{"compound": "CaAs2O6", "space_group": "P-31m", "method": "QSGW", "calculated band-gap energy [eV]": 7.63}
{"compound": "BiSn2In2Sb", "space_group": "P-4m2", "method": "HSE", "calculated band-gap energy [eV]": 0.00}
{"compound": "Li5Se", "space_group": "P-62m", "method": "GGA-PBEsol", "calculated band-gap energy [eV]": 0.00}
{"compound": "NbTi5CN5", "space_group": "P3m1", "method": "HSE03", "calculated band-gap energy [eV]": 0.00}
{"compound": "K4H3F", "space_group": "I4/mmm", "method": "HSE", "calculated band-gap energy [eV]": 4.77}
{"compound": "Y2GaBP4", "space_group": "Pm", "method": "HSE", "calculated band-gap energy [eV]": 0.00}
{"compound": "MgSiPAs", "space_group": "I212121", "method": "HSE", "calculated band-gap energy [eV]": 1.91}
{"compound": "LiSnAs", "space_group": "R-3m", "method": "LAK", "remark": "doubtful: so small a gap may close between the k-points", "calculated band-gap energy [eV]": 0.09}
{"compound": "BiVTe", "space_group": "Pmn21", "method": "HSE", "remark": "not the ground state", "calculated band-gap energy [eV]": 0.00}
{"compound": "InAu2Sb", "space_group": "Pm", "system": "+0.75% uniaxial strain along [010]", "method": "r²SCAN+SOC", "calculated band-gap energy [eV]": 0.00}
{"compound": "Cu5Pt", "space_group": "P2/m", "method": "HSE", "calculated band-gap energy [eV]": 0.00}
{"compound": "Ga2In2Se3Te", "space_group": "Cm", "system": "+1% isotropic strain within the (100) plane", "method": "r²SCAN+rVV10", "calculated band-gap energy [eV]": 0.65}
{"compound": "Hg3GeSe4", "space_group": "C2", "method": "rVV10", "remark": "doubtful", "calculated band-gap energy [eV]": 1.17}
{"compound": "PbSnSeTe", "space_group": "P63mc", "system": "same cell size and shape as SnCdSeTe", "method": "M06-SX", "calculated band-gap energy [eV]": 0.00}
{"compound": "Ga4Ni4YLaMg2", "space_group": "C2/m", "method": "HSE", "calculated band-gap energy [eV]": 0.00}
{"compound": "HfTi4S4Se6", "space_group": "P3m1", "system": "-1.2% uniaxial strain along [1-100]", "method": "r²SCAN+D3(BJ)", "calculated band-gap energy [eV]": 0.00}
{"compound": "AlScYAg", "space_group": "F-43m", "system": "same cell size and shape as MgYScAl", "method": "HSE", "calculated band-gap energy [eV]": 0.00}
{"compound": "ordered Sn0.2Si0.8C", "space_group": "Imm2", "method": "HSE", "calculated band-gap energy [eV]": 1.69}
{"compound": "CdZn2Mg2S5", "space_group": "Cm", "method": "GGA-PBEsol", "calculated band-gap energy [eV]": 2.09}
{"compound": "ZnRhSc2", "space_group": "P4/mmm", "method": "AM05", "calculated band-gap energy [eV]": 0.00}
{"compound": "ReLi2Cl6", "space_group": "R-3", "method": "DD-r²SCANH", "calculated band-gap energy [eV]": 4.31}
{"compound": "AlBiO3", "space_group": "C2/m", "method": "evGW0@r²SCAN", "calculated band-gap energy [eV]": 4.18}
{"compound": "Cs2NaYCl6 (dicesium sodium yttrium hexachloride)", "space_group": "Fm-3m", "method": "HSE", "calculated band-gap energy [eV]": 6.60}
{"compound": "Pb2SiGe2", "space_group": "Cm", "method": "r²SCAN", "calculated band-gap energy [eV]": 0.00}